Q: What does HSE06 give for Li incorporated on the Al sublattice in α-Al₂O₃ (net spin 2 μB at charge +2 and 1 μB at charge +1)?
A: The mass-weighted displacement ΔQ between charge states +2 and +1 is 1.46 amu^½ Å and the max. atomic displacement, +2/+1 is 0.15 Å.

Q: What does DD-r2SCAN give for Li incorporated on the Ga sublattice complexed with Mg incorporated on the Ga sublattice in wurtzite GaN (net spin 1 μB at charge 0 and 2 μB at charge -1, in a metastable form at charge 0) (remark: may be a broken-symmetry spin state)?
A: The mass-weighted displacement ΔQ between charge states 0 and -1 is 1.85 amu^½ Å and the max. atomic displacement, 0/-1 is 0.19 Å.

Q: What does HISS give for Al incorporated on the Si sublattice complexed with interstitial H in 4H-SiC (on the quasi-cubic site of Si, net spin 1 μB at charge -1 and 0 μB at charge -2) (remark: one charge is never the lowest (negative U); the pair isn't bound at some charges)?
A: The mass-weighted displacement ΔQ between charge states -1 and -2 is 1.16 amu^½ Å and the max. atomic displacement, -1/-2 is 0.27 Å.

Task: estimate the r2SCAN result for Hf incorporated on the Al sublattice in 2H-AlN (net spin 1 μB at charge 0 and 2 μB at charge -1) (remark: the spin is unsure).
Answer: mass-weighted displacement ΔQ between charge states 0 and -1 2.32 amu^½ Å and max. atomic displacement, 0/-1 0.14 Å